First-principles data

- TaNb4VN6 (P4/mmm): TPSS magnetic moment 0.1 μB/atom
- KMn4O5F (P-4m2): r²SCAN magnetic moment 0.0 μB/atom
- Na4Li2VO5 (Cmcm): PBE+U magnetic moment 0.1 μB/atom
- Bi2RuAlO6 (I4/m): LDA magnetic moment 0.1 μB/atom
- TmAgGe (P-62m), (0001)-plane biaxial strain: -4.5%, cell clamped out of plane: LDA magnetic moment 0.5 μB/atom
- MnCoV2O6 (R3): r²SCAN magnetic moment 1.0 μB/atom
- FeCoF4 (Cmmm): PBEsol magnetic moment 0.2 μB/atom
- Li2WNi3O8 (P63mc): PBE+U magnetic moment 0.3 μB/atom
- Co4Pd3Ni (Amm2), (001) biaxial strain, ε = -3%: PBEsol magnetic moment 1.1 μB/atom
- Y8Fe5C12 (C2/m): PBE magnetic moment 0.2 μB/atom
- Mg2Mn3AlSe8 (R-3m): r²SCAN magnetic moment 0.9 μB/atom
- Sr3FeN3 (P63/m): PBE (remark: not the ground state) magnetic moment 0.3 μB/atom